{"compound": "B1 LaBi", "method": "DFT-LDA", "volume [Å³/atom]": 34.4}
{"compound": "MnRhP", "space_group": "P-62m", "method": "SevenNet-l3i5 (machine-learned potential)", "volume [Å³/atom]": 12.7}